Simulation summary

Calculations on YInNb$_{2}$O$_{8}$ in P2, No. 3 with EV93 yield a hole effective mass (harmonic mean over directions) of 2.010 m₀.

With rSCAN, we obtain for Pt$_{3}$Cu in I4/mmm, No. 139 a density of states within about 0.2 eV of the Fermi energy of 1.207 states/eV per atom and a total-energy difference E − E_Cmmm of 42.40 meV per atom.

With PET-OMAD-S+D3(BJ) (machine-learned potential), we obtain for Y$_{2}$ScGaN$_{4}$ in R3m, No. 160 a lowest zone-center optical phonon frequency (negative if imaginary) of 89.94 cm^-1, a lattice thermal conductivity (κ$_{xx}$ + κ$_{yy}$ + κ$_{zz}$)/3 at 300 K of 5.939 W m⁻¹ K⁻¹, a κ$_{ph}$(300 K) perpendicular to the c axis of 7.254 W m⁻¹ K⁻¹ and a Tr(κ$_{L}$)/3 at 300 K with zero isotopic mass variance of 5.955 W m⁻¹ K⁻¹.

With optB86b-vdW, we obtain for Pb$_{4}$HgS$_{3}$Se$_{2}$ in I4mm, No. 107 a density of states within about 0.2 eV of the Fermi energy of 0.126 states/eV per atom.